First-principles data

## HfO2(-111) (monoclinic, fluorinated, F coverage 18.3 nm⁻²), C atom (bonded to 3 H and C; one of 3 alike) of intact adsorbed dicobalt hexacarbonyl tert-butylacetylene, coverage 0.76 × 10¹⁴ cm⁻²
r2SCAN+rVV10 results
remark: the surface is metastable, as it has a lower form; a bond of the surface opens
carbon–hydrogen bond length: 1.09 Å
d_C-C: 1.54 Å
height z (z = 0 at the top heavy atom of the adsorbate-free surface): 5.1 Å

## clean (100)-oriented TiN surface, surface Ti atom (bonded to 5 N, and to Br of the adsorbate; 0.1 Å below the adsorbate-free surface's top heavy atom; one of 3 alike) beside reacted SiBr4 (split into Br3Si (on Ti) and Br (on Ti)), coverage 0.86 × 10¹⁴ cm⁻²
RPBE ΔSCF on r2SCAN+rVV10 geometries results
remark: its lab check passed, but had no case like this; its calibration, in a metal, may not carry over; other products may be lower
EB(Ti 2p3/2) (EF = 0, calibrated to one experimental line): 454.94 eV

## the reaction Ru(C6H6)(chd)* → Ru(C6H6)* + chd* on Ru(10-15), chd: 1,3-cyclohexadiene
optB88-vdW//rev-vdW-DF2 results
remark: the same calculation in rev-vdW-DF2 missed its lab check; an adsorbate's ring lies on the surface, and has nearly left its metal; the barrier may be too low, as DFT didn't follow the whole path; DFT didn't follow the whole path
ETS − EIS, with the adsorbed reactant as initial state: 0.22 eV

## bare InP(110), surface In atom (bonded to 3 P, and to N of the adsorbate; 0.2 Å below the adsorbate-free surface's top heavy atom; one of 2 alike) beside reacted Sn(NMe2)4 (split into C6H18N3Sn (on In) and C2H6N (on P)), coverage 0.68 per nm²
PBEsol ΔSCF on r2SCAN+rVV10 geometries results
remark: its lab check passed, but had no case like this; its calibration, in a metal, may not carry over; other products may be lower
In 3d5/2 BE (vs. E_vac of the adsorbate-free surface, one-point calibration to experiment): 449.10 eV

## oxygen vacancy (V_O) in amorphous indium gallium zinc oxide with In:Ga:Zn = 2:3:1, average over sites
HISS + transition-state theory with r2SCAN prefactors results
remark: a learned potential made the glass; not checked against measurements; in r2SCAN it would probably ionise first at most sites; a larger cell would probably lower r2SCAN's barrier at most sites
log10 of the vacancy jump rate in Hz at 400 °C, lowest-barrier jump, charge state 0: -2.3

## bcc Mo Σ13 (431)[-111] symmetric tilt grain boundary containing Y, A = 1.01 nm² per solute
DFT (r2SCAN) results
remark: only its sign was checked against measurements
free-surface minus interface segregation energy per solute atom (Rice-Wang, negative = embrittling), with the most stable site on either fracture surface: -1.54 eV
change in work of separation per unit area (solute at its most stable site on either fracture surface): -0.24 J/m2

## Ta4N5 [I4/m, #87], Be_Ta, chemical potentials bounded by the elemental phases or spontaneous vacancy formation, competing compounds not considered
optB86b-vdW on r2SCAN geometries results
remark: not checked against measurements
dissolution energy of Be from bulk Be (Ta-rich): 1.51 eV
dissolution energy of Be from bulk Be (N-rich): -1.04 eV

## ordinary Si-O bond near the interface of Si4O5N2 with Si(001), 1.4 Å into the amorphous Si4O5N2 from interface 1, total charge 0, reaction: among the atoms of Si-O + HF, a step that breaks F-H and forms Si-F and O-H
hybrid DFT (HSE06) results
remark: one path at one site in one model; a more direct path may be much lower; not checked against measurements
activation barrier in the forward direction: 1.82 eV
reverse energy barrier: 1.23 eV

## reaction Ir(cod)(Cp)* + O* → Ir(cod)* + cyclo[CH(O)CHCHCHCH]* on Ir(211), cod: 1,5-cyclooctadiene
rev-vdW-DF2 results
remark: the saddle is only one stage's, and another may be higher; the barrier may be far too high, as the path may not begin at the reactant's lowest pose; DFT didn't follow the whole path
d(Ir–C) at the transition state for the bond being cleaved: 3.40 Å
C···O distance in the TS geometry (bond making): 1.48 Å
imaginary frequency of the transition state (magnitude, rigid slab): 30 cm^-1
q_Bader(ads) at the TS: -0.48 e
ZPE correction to the forward barrier: -0.07 eV

## α-cristobalite SiO2(101) slab bearing 4.9 single silanols (≡Si-OH) per square nanometer of surface, band of the O-H stretch of OH bonded to Hf and Si (one mode per cell) at the reacting site before the step Hf-O-H* + Ti(OMe)4 → Hf-O-Ti(OMe)3* + MeOH (earlier: HfCl4 binds at O-H and loses Cl as HCl, then H2O replaces the grafted group's Cl with OH, releasing HCl (three times)), simulation cell of 1.6 nm²
DFT (PBEsol) results
remark: not checked against measurements; rough, from few k-points
sum of the two in-plane components of the infrared intensity per cell: 170 km/mol

## beta-Ga2O3 [C2/m, #12], Se_O, O site, CN = 3 (Ga), d_avg = 1.91 Å, M = 1 μB (q = +1), 0 μB (q = 0)
DFT (r2SCAN) results
remark: one charge is never the lowest (negative U); the host also self-traps holes; such barriers missed their lab check, and real ones can be far lower
classical h⁺ capture barrier (CCD curve crossing, q_initial = 0): 0.00 eV
Marcus barrier height for hole trapping at the defect with charge 0: 0.00 eV

## lone O ad-atom on Hf(0001)
DFT (PBEsol) results
dTS(ad–Hf), shortest, lowest-barrier hop: 1.98 Å
vertical distance above the clean surface's outermost atom at the saddle of the minimum-barrier hop: 1.25 Å
absolute Hirshfeld spin moment of the adatom at the saddle point of the easiest hop: 0.00 μ_B

## otherwise H-covered 3C-SiC(001)-2×1, reaction SiH4(g) → SiH3* + H* (dissociative adsorption) at the two atoms of one dimer (bare Si and bare Si), 1.52 nm² cell
RPBE//r2SCAN+rVV10 results
remark: not checked against measurements
adsorption energy before reaction (negative if bound): 0.07 eV
reaction energy ΔE, separated reactants → product: -2.26 eV

## alpha-Al2O3 [R-3c], Ga on Al's site next to N on O's site, charge +3, atom: Ga with 5 O at 1.82 to 2.12 Å, part of the defect
PBEsol ΔSCF on r2SCAN geometries results
remark: such values missed their lab check, which had only other elements
Ga 2p XPS chemical shift vs. Ga on the Al site (q = 0): 1.42 eV

## ordered Mg0.25Zn0.75Se [P-43m, #215], Ge_Mg, ordered structure, atoms exchanged with the bulk elements
hybrid DFT (HSE06) results
remark: not checked against measurements
defect formation enthalpy with the Fermi energy at midgap: 3.31 eV
equilibrium charge state for a mid-gap Fermi level: 1 e
E_f(q = +2, EF = E_VBM): 0.68 eV
E_f(q = +1, EF = E_VBM): 1.99 eV
E_f(q = 0, EF = E_VBM): 3.51 eV

## interstitial H in amorphous In-W oxide (In:W = 5:1), charge +1, as a hydroxyl whose O is bonded to In at 2.10 Å, In at 2.12 Å, In at 2.43 Å, with the next O 1.72 Å from H
DFT (r2SCAN) results
remark: a learned potential made the glass; this method's wavenumbers just missed their lab check
harmonic ν(O-H): 3412 cm^-1
d_O-H: 0.980 Å
q_Bader(H): 0.61 e